Computed values

* corundum (Al$_2$O$_3$), (V$_{\mathrm{Al}}$–Mg$_{\mathrm{Al}}$) defect complex, charge -1, spin 1/2, about C1 symmetry, nucleus: Al with 6 O at 1.82 to 2.03 Å, 1.86 Å from the atom with the most spin: DFT-HSE06 (remark: the ground state is unsure; the isotropic part lacks core polarization) isotropic ²⁷Al hyperfine coupling a -18.8 MHz, axial ²⁷Al hyperfine coupling b (A∥ = a + 2b) 1.31 MHz
* monoclinic HfO2 in P21/c, C on O's site next to Lu on Hf's site, charge +3, at a 3-fold site of O, C1 symmetry, local vibrational mode: the 3rd highest of 3, mostly of atoms other than the defect's C: DFT-r2SCAN (remark: the structure may be metastable in r2SCAN; may lie within the host's longitudinal optical band) share of the mode's kinetic energy (on an O 1.31 Å from the defect's C) 0.45, share of the mode's kinetic energy (on an O 1.33 Å from the defect's C) 0.40, share of the mode's kinetic energy (on the defect's C) 0.10
* a-InGaZnO$_4$ (cooling rate 3 K/ps), O atom (neighbours Ga at 1.79 Å (which has 3 O), Ga at 1.88 Å (5 O), In at 2.26 Å (6 O); 3.21 Å from the defect) at an O vacancy (charge +1; the missing O was bonded to 2 Ga and 2 Zn; nearest metals Ga at 1.8 Å, Zn at 2.0 Å, Zn at 2.3 Å, Ga at 2.4 Å and Ga at 3.6 Å): HSE06 on r2SCAN geometries (remark: not checked against measurements; a learned potential made the glass; this form is never the stable one in HSE06) isotropic ¹⁷O hyperfine coupling -49.5 MHz, principal ¹⁷O hyperfine value (smallest in size) -39.4 MHz, principal ¹⁷O hyperfine value (middle in size) -40.0 MHz, principal ¹⁷O hyperfine value (largest in size) -69.0 MHz
* In-doped SiGe (F-43m, 2.2×10²⁰ cm⁻³, 0.926% of Ge sites substituted), ordered alloy, neutral dopants in a periodic supercell, undoped r2SCAN lattice parameters, without SOC: TASK on r2SCAN geometries (remark: not checked against measurements) Fermi level below the valence band edge (undoped host with as many holes in jellium) 0.153 eV
* GaN (10-10) surface, otherwise clean, reaction Zn(C2H5)2(g) + NH2* → NH(ZnC2H5)* + C2H6(g) (exchange with a surface group; the two bonds swap partners) at a surface Ga atom, N-H at a neighbouring site, 1.32 nm² periodic surface cell: HSE06-D3(BJ)//r2SCAN+rVV10 (remark: not checked against measurements; a barrierless path may exist; a higher saddle may lie on the way; the saddle covers only a later part of the step) activation barrier (from the start of the path) 1.49 eV, transition-state energy (relative to the separated reactants) -1.73 eV, reverse barrier (from the adsorbed products) 0.44 eV
* doubly H-occupied O vacancy in amorphous indium gallium oxide (In/Ga = 1/5), per-site values, averaged: HISS (remark: a learned potential made the glass; not checked against measurements) lowest single-hop barrier (charge 0, H moves among the metals) 1.07 eV, lowest single-hop barrier (charge 0, from two H on metals to one H on metal and a hydroxyl) 1.40 eV, lowest single-hop barrier (charge 0, from two H on metals to H2) 1.77 eV
* gaseous HfF(NH2)⁺, doublet, cation of: amidofluorohafnium: ωB97X-D3(BJ) zero-point energy 0.726 eV, lowest harmonic wavenumber 156 cm-1, highest harmonic wavenumber 3602 cm-1
* Mn substituting for Sc at the coincidence interface of Al3Sc(111) with O-terminated α-quartz SiO2(0001), one solute atom per 0.87 nm², matched at 3:4 surface cells, rotated by 30°, SiO2 strained by 1.7% and 1.7%: DFT-PBEsol (remark: the same calculation in r2SCAN missed its lab check; an idealized interface, with no sites tried inside the SiO2; the partner has distorted; a lower structure may exist; the conductor would break within itself first; the fracture surfaces are metastable; the bare oxygen-rich face may have a lower form) Rice-Wang change in the work of separation per solute atom (negative if embrittling) (solute on the Al3Sc fracture surface) -0.40 eV
* lithium–thallium neutral-atom pair in isolation, lowest electronic state found, classical scattering, repulsive part of the potential, vs. center-of-mass energy: scalar-relativistic LDA (remark: not checked against measurements) momentum-transfer cross section (at 100 eV) 2.37 Å², momentum-transfer cross section (at 300 eV) 1.26 Å², momentum-transfer cross section (at 1000 eV) 0.561 Å², momentum-transfer cross section (at 3000 eV) 0.237 Å²
* amorphous indium gallium zinc oxide with an atomic ratio of In:Ga:Zn = 3:1:1, In atom (bonded to 5 O; 2.68 Å from the defect) at an O vacancy (charge +2; the missing O was bonded to 1 In and 3 Zn; nearest metals Zn at 2.2 Å, Zn at 2.6 Å, In at 2.7 Å, Zn at 2.7 Å and Zn at 3.3 Å): LAK on r2SCAN geometries (remark: such values missed their lab check, which had only other elements; a learned potential made the glass; the sign means little, as η is near 1) quadrupole coupling C_Q of ¹¹⁵In -296 MHz
* PSG with a 1:8 P:Si atomic ratio (modeled as Si$_{32}$P$_4$O$_{74}$), one CH4 molecule: r2SCAN on r2SCAN+rVV10 geometries (remark: not checked against measurements; the glass is a bond-switching model) solution energy at the lowest site (from the free gas, negative if bound, median over 5 cells) -0.04 eV
* removal of OH from gaseous MgF(OH) to leave MgF: r2SCAN-D4//ωB97X-D3(BJ) (remark: not checked against measurements) bond dissociation energy at 0 K 4.43 eV